Simulation summary

Pt₅Sn₂ (space group P4/mmm), (001) facet by r²SCAN -> work function Φ 5.0 eV